DFT results

| compound | space group | system | theory | remark | surface formation energy [J/m^2] |
|---|---|---|---|---|---|
| Ti2TaMo2 | R-3m, #166 | (12-35) surface plane | r²SCAN | - | 2.7 |
| La3AlSe6 | Cmc21, #36 | (2 2 1) surface plane | r²SCAN | - | 0.5 |
| Hf3Ni5 | Cmcm, #63 | (0 0 1) surface plane, without spin polarization | r²SCAN | - | 2.0 |
| CdZnS2 | P-4m2, #115 | (0 0 1) surface plane | r²SCAN | - | 0.7 |
| LaMg5Ga2 | Immm, #71 | (1 3 0) surface plane | r²SCAN+rVV10 | - | 1.0 |
| CuSbS2 | Pnma | (104) surface | r²SCAN | - | 0.2 |
| iron(II) oxide (FeO) | C2/m, #12 | (1 0 -1) surface plane | r²SCAN | perhaps lowered by a distortion | 0.5 |
| PrPdSb2 | P4/nmm | (201) surface | r²SCAN | - | 0.8 |
| NiAl8Si7O28 | P1, #1 | (1 0 -1) surface plane | r²SCAN | - | 1.1 |
| KInTe2 | I4/mcm, #140 | (3 0 1) surface plane | r²SCAN+rVV10 | - | 0.4 |
| Ag2HgGeTeSe3 | Cm, #8 | (1 1 -1) surface plane | r²SCAN | perhaps lowered by a distortion | 0.2 |
| Zr6Ni2N | C2/m | (310) surface, no spin | r²SCAN | - | 1.8 |